DFT results

## Ru2Ni in P-3m1
PBEsol results
atomic volume: 12.6 Å³/atom

## AuLiCuPSe4 in I-4, +0.5% uniaxial strain along [001]
PBEsol results
atomic volume: 21.8 Å³/atom